First-principles data

Q: What does GFN1-xTB (tight binding) give for ZrMoS4 in P-6m2 (remark: doubtful: it relaxed to a cell whose proportions differ from the given one's by over 8%)?
A: The mean atomic volume is 19.5 Å³/atom.